Computed values

Nb₈Si in I4/mmm
functional: DFT-HSE06
theoretical band gap: 0.00 eV